| compound | space group | system | functional | remark | result |
|---|---|---|---|---|---|
| Ag6SiCrO8 | R3, rhombohedral | - | PBEsol+U | doubtful: it relaxed to a cell whose proportions differ from the given one's by over 8% | hole mass (harmonic mean over directions) 1.887 m_e |
| GeHfO4 | Cmmm, orthorhombic | - | GGA-PBEsol | - | hole mass (harmonic mean over directions) 1.673 m_e |
| In2GeSiO7 | Cm, monoclinic | - | mBJ | doubtful | hole mass (harmonic mean over directions) 2.551 m_e |
| HfTiZr2O8 | I-42m | -1.5% uniaxial strain along [001] | r²SCAN | doubtful | hole mass (harmonic mean over directions) 1.674 m_e |
| InSc3O6 | Cm, monoclinic | - | WC | - | hole mass (harmonic mean over directions) 2.899 m_e |
| Li8HfO6 | R-3, rhombohedral | at 2.5 gigapascals | DFT-LDA | - | hole mass (harmonic mean over directions) 1.270 m_e |
| matlockite (PbFCl) | P4/nmm, tetragonal | (001)-plane biaxial strain: +1.5% | GGA-PBE | - | hole mass (harmonic mean over directions) 1.506 m_e; energy relative to the unstrained cell 1.540 meV/atom; mean in-plane stress, positive in tension 0.869 GPa |
| SnHf3O8 | P3m1, trigonal | (0001)-plane biaxial strain: +1% | DFT-LDA | - | hole mass (harmonic mean over directions) 1.701 m_e; energy relative to the unstrained cell 1.440 meV/atom; mean in-plane stress, positive in tension 0.876 GPa |
| Sn2BiTaO6 | Pmm2 | - | rev-vdW-DF2 | doubtful | hole mass (harmonic mean over directions) 2.097 m_e |
| BaCa2Sn3O9 | P4/mmm, tetragonal | - | optB88-vdW | - | hole mass (harmonic mean over directions) 1.579 m_e |
| ordered Sc0.5In0.5N | P4/mmm, tetragonal | uniaxial strain ∥ [001]: +1.5%, transverse dimensions constant | GGA-PBE | doubtful: the gap is so narrow that the bands may be inverted | hole mass (harmonic mean over directions) 0.532 m_e |
| MnCl2 | C2/m, monoclinic | +1.5% shear deformation between [010] and [100] | DFT-LDA | doubtful | hole mass (harmonic mean over directions) 1.927 m_e |
| LiInO2 | I41/amd | - | LDA+SOC | - | hole mass (harmonic mean over directions) 1.000 m_e |
| GaAl4BN6 | P3m1, trigonal | - | AM05 | - | hole mass (harmonic mean over directions) 0.848 m_e |
| LuNbO4 | P-4m2, tetragonal | at 4 gigapascals | r²SCAN | - | hole mass (harmonic mean over directions) 1.456 m_e |
| LaZrNO2 | Pmma, orthorhombic | - | GGA-PBEsol | doubtful | hole mass (harmonic mean over directions) 0.599 m_e |
| Ba2TiSnO6 | P4/mmm | +3% biaxial strain in the (001) plane | GGA-PBEsol | - | hole mass (harmonic mean over directions) 1.078 m_e; mean in-plane stress, positive in tension 8.339 GPa |
| ordered Sb2S1.5Se1.5 | Pm, monoclinic | uniaxial strain ε = +1% along [010] | DFT-LDA | - | hole mass (harmonic mean over directions) 0.879 m_e |
| Cu2ScGaO4 | Imm2, orthorhombic | - | r²SCAN | doubtful | hole mass (harmonic mean over directions) 3.514 m_e |
| AgCuBr2 | P3m1, trigonal | (0001)-plane biaxial strain: +0.5% | optB88-vdW | - | hole mass (harmonic mean over directions) 0.695 m_e |
| BaPbCu4O4 | I-4m2 | - | DFT-LDA | doubtful | hole mass (harmonic mean over directions) 2.063 m_e |
| WMoS2Se2 | Cm, monoclinic | +1.5% (100) biaxial strain, out-of-plane dimension fixed | GFN1-xTB (tight binding) | doubtful: it relaxed to a cell whose proportions differ from the given one's by over 8% | hole mass (harmonic mean over directions) 0.874 m_e; energy relative to the unstrained cell 4.985 meV/atom; mean in-plane stress, positive in tension 2.845 GPa |
| GeWO5 | I4mm, tetragonal | - | GGA-PBEsol | doubtful | hole mass (harmonic mean over directions) 1.448 m_e |
| PbTeO3 | P21/m | - | BLYP | - | hole mass (harmonic mean over directions) 1.307 m_e |
| Cd2ZnSe3 | I-4m2, tetragonal | (001)-plane biaxial strain: +3% | r²SCAN | - | hole mass (harmonic mean over directions) 0.281 m_e; energy relative to the unstrained cell 7.188 meV/atom; mean in-plane stress, positive in tension 1.440 GPa |
| SnGeSSe | Pm, monoclinic | +2% (001) biaxial strain, out-of-plane dimension fixed | GGA-PBEsol | - | hole mass (harmonic mean over directions) 0.476 m_e |
| Mg2CdZnO4 | P4mm, tetragonal | - | PBE+D2 | - | hole mass (harmonic mean over directions) 0.698 m_e |
| MgO | P4/mmm, tetragonal | - | r2SCAN+rVV10 | - | hole mass (harmonic mean over directions) 2.467 m_e |
| Pb6SeTe5 | C2/m, monoclinic | (100)-plane biaxial strain: -1.2% | GGA-PBE | - | hole mass (harmonic mean over directions) 0.118 m_e |
| W2MoO9 | Cmmm, orthorhombic | (001)-plane biaxial strain: +2.25% | GGA-PBE | doubtful: the gap is so narrow that the bands may be inverted | hole mass (harmonic mean over directions) 1.960 m_e |
| HgMnS2 | Cm, monoclinic | - | GGA-PBEsol | - | hole mass (harmonic mean over directions) 1.128 m_e; largest spin moment on one atom 4.054 μB |
| ZnGeO3 | C2/c | +2.4% uniaxial strain along [001] | PBE+D3(BJ) | doubtful | hole mass (harmonic mean over directions) 5.153 m_e |